Simulation summary

According to DFT (LDA), Cl on the Se site (Cl_Se) (site 7 of 8) in TiZr₂HfSe₈ in P3m1 (1 out of 32) (remark: doubtful: it includes the strain energy of another functional's geometry) has a ΔE_sub of -0.88 eV. According to MS0, Lu on the vanadium site (Lu_V) in B2 RuV (dopant: Lu, 12.5%) (remark: doubtful) has a spin polarization near the Fermi level of 52.08 %, a net spin magnetic moment per cell of 5.468 μ_B and a largest local magnetic moment (spin contribution) of 1.166 μ_B. At the DFT-r2SCAN level, Zn on the Ni site (Zn_Ni) (site 3 of 5) in BiSn₃Ni₁₂ in P4/mmm (dopant: Zn, 8.33%) shows a unit cell dimension a of 3.766 Å, an avg. dopant–NN distance (12 neighbors) of 2.629 Å and a ΔV_atom/V_atom of 2.053 %. According to PBEsol+SOC, Zr substituting for Am in AmSb in R-3m (1 in 14) has a DOS near E_F (about ±0.4 eV) of 1.864 states/eV per atom, a net spin magnetic moment per cell of 6.014 μ_B, a largest local magnetic moment (spin contribution) of 5.960 μ_B and a magnitude of the largest atomic orbital magnetic moment of 1.072 μ_B. According to HISS, the (010) face of PbCsAs in R3m (film thickness 6.5 Å) has an ionization potential (IP) of 3.31 eV. According to DFT-PBEsol, Ag on the Ti site (Ag_Ti) in tetragonal TiPbO₃ (1 out of 8) has a ΔE_sub of 11.05 eV. According to DFT-HSE06, Cu on the Rh site (Cu_Rh) in SnRhZr₆ in Pm-3 (1 out of 4) (remark: doubtful: it includes the strain energy of another functional's geometry) has a ΔE_sub of 1.48 eV. According to DFT-r2SCAN, a neutral Ca-on-Pt antisite (next to 6 Ca and 3 Ge) in CaPtGe in P31m (27-atom cell) has a DOS near E_F (about ±0.4 eV) of 0.405 states/eV per atom. At the DFT-PBEsol level, Hf₂MgS₄ in C2/m shows a ΔH_f of -1.55 eV/atom. At the DFT-r2SCAN level, Zr on the Hf site (Zr_Hf) in SnPdHf in P6₃mc (1 out of 12) shows a DOS near E_F (about ±0.4 eV) of 0.224 states/eV per atom. According to DFT-PBEsol, Zr5TiN6 in P-3m1 has a DOS near E_F (about ±0.4 eV) of 0.331 states/eV per atom. According to DFT-r2SCAN, the (110) face of Zn₄VTi in P4/mmm (film thickness 5.8 Å) (remark: doubtful: the cells may be in different spin or electronic states, so their differences needn't come from the stated change) has a γ_surf of 1.72 J m⁻².